compound  space group  method  result
Mn3Rh  Immm  r²SCAN  absorptive part of the interband relative permittivity at 3 eV 19; absorptive part of the interband relative permittivity at 5 eV 8.0
Hf5Rh3  P4/mmm  r²SCAN  absorptive part of the interband relative permittivity at 3 eV 13; absorptive part of the interband relative permittivity at 5 eV 10
Ag3ScSb3Se8  R-3m  r²SCAN  absorptive part of the interband relative permittivity at 0.5 eV 8.2; absorptive part of the interband relative permittivity at 0.75 eV 2.2; absorptive part of the interband relative permittivity at 1 eV 3.0; absorptive part of the interband relative permittivity at 1.25 eV 7.1; absorptive part of the interband relative permittivity at 1.5 eV 14; absorptive part of the interband relative permittivity at 2 eV 16
Ti3Zn3O  Fd-3m  r²SCAN  absorptive part of the interband relative permittivity at 0.5 eV 92; absorptive part of the interband relative permittivity at 0.75 eV 45; absorptive part of the interband relative permittivity at 1 eV 24; absorptive part of the interband relative permittivity at 1.25 eV 22; absorptive part of the interband relative permittivity at 1.5 eV 22; absorptive part of the interband relative permittivity at 2 eV 18
Sr2LaN2  R-3m  r2SCAN+rVV10  absorptive part of the interband relative permittivity at 3 eV 5.2; absorptive part of the interband relative permittivity at 5 eV 3.8
Mg2Ir2Si3  C2/m  r²SCAN  absorptive part of the interband relative permittivity at 0.5 eV 29; absorptive part of the interband relative permittivity at 0.75 eV 32; absorptive part of the interband relative permittivity at 1 eV 19; absorptive part of the interband relative permittivity at 1.25 eV 19; absorptive part of the interband relative permittivity at 1.5 eV 17; absorptive part of the interband relative permittivity at 2 eV 11
Ta2NiGe  P-1  r²SCAN  absorptive part of the interband relative permittivity at 0.5 eV 67; absorptive part of the interband relative permittivity at 0.75 eV 43; absorptive part of the interband relative permittivity at 1 eV 39; absorptive part of the interband relative permittivity at 1.25 eV 32; absorptive part of the interband relative permittivity at 1.5 eV 23; absorptive part of the interband relative permittivity at 2 eV 21
Sn4Bi  R-3m  r2SCAN+rVV10  absorptive part of the interband relative permittivity at 0.5 eV 123; absorptive part of the interband relative permittivity at 0.75 eV 68; absorptive part of the interband relative permittivity at 1 eV 46; absorptive part of the interband relative permittivity at 1.25 eV 35; absorptive part of the interband relative permittivity at 1.5 eV 32; absorptive part of the interband relative permittivity at 2 eV 27
Sc3Ag2Al4  C2/m  r²SCAN  absorptive part of the interband relative permittivity at 0.5 eV 68; absorptive part of the interband relative permittivity at 0.75 eV 54; absorptive part of the interband relative permittivity at 1 eV 33; absorptive part of the interband relative permittivity at 1.25 eV 27; absorptive part of the interband relative permittivity at 1.5 eV 19; absorptive part of the interband relative permittivity at 2 eV 13
Pd6PtSi  R-3  r²SCAN  absorptive part of the interband relative permittivity at 3 eV 11; absorptive part of the interband relative permittivity at 5 eV 5.5
TiW  P2_1/m  r²SCAN  absorptive part of the interband relative permittivity at 0.5 eV 127; absorptive part of the interband relative permittivity at 0.75 eV 75; absorptive part of the interband relative permittivity at 1 eV 42; absorptive part of the interband relative permittivity at 1.25 eV 27; absorptive part of the interband relative permittivity at 1.5 eV 21; absorptive part of the interband relative permittivity at 2 eV 18
Sn2PO4  C2  r2SCAN+rVV10  absorptive part of the interband relative permittivity at 0.5 eV 0.00; absorptive part of the interband relative permittivity at 0.75 eV 0.00; absorptive part of the interband relative permittivity at 1 eV 0.00; absorptive part of the interband relative permittivity at 1.25 eV 0.00; absorptive part of the interband relative permittivity at 1.5 eV 0.00; absorptive part of the interband relative permittivity at 2 eV 0.36